Calculated properties

| Compound | System | Method | Remark | ¹⁷O quadrupole coupling C_Q (eQV_zz/h) [MHz] |
|---|---|---|---|---|
| amorphous InGaZnO₄ generated with a cooling rate of 270 K/ps | O atom (bonded to 1 In, 1 Ga and 1 Zn; 2.38 Å from the defect) at interstitial H (charge -1; as H on metal; nearest metals Ga at 1.6 Å, Ga at 2.2 Å, In at 2.2 Å, Ga at 2.8 Å and Zn at 3.0 Å) | HSE06 on r2SCAN geometries | such values missed their lab check; a learned potential made the glass; usually not the lowest form at this charge | 5.95 |